r2SCAN meta-GGA run on Ni2Pt3 [R-3m] finished: orbital-resolved DOS at E_F for Ni 3d (eV⁻¹ per Ni atom) = 0.30, orbital-resolved DOS at E_F for Pt 5d (eV⁻¹ per Pt atom) = 0.46